DFT results

compound	system	method	remark	hydrogen binding energy with respect to interstitial H 4.9 Å into amorphous InGa$_{3}$Zn$_{2}$O$_{8}$ (positive = bound), Fermi level at the valence-band maximum of amorphous InGa$_{3}$Zn$_{2}$O$_{8}$ [eV]	hydrogen binding energy with respect to interstitial H 4.9 Å into amorphous InGa$_{3}$Zn$_{2}$O$_{8}$ (positive = bound), Fermi level in the middle of the amorphous InGa$_{3}$Zn$_{2}$O$_{8}$ band gap [eV]	E$_{B}$, positive when bound, relative to interstitial H 4.9 Å deep in amorphous InGa$_{3}$Zn$_{2}$O$_{8}$, E$_{F}$ = E$_{CBM}$ of amorphous InGa$_{3}$Zn$_{2}$O$_{8}$ [eV]
an O vacancy with added H near the interface of amorphous HfO2 on amorphous InGa3Zn2O8	1.4 Å into the amorphous InGa3Zn2O8 from interface 1	r²SCAN	one site in one model; includes a wider rearrangement of the stack; a lower structure may be missing; the passivant doesn't stay bonded at the defect; its depth differs with its charge; not checked against measurements	-0.35	-0.35	-0.35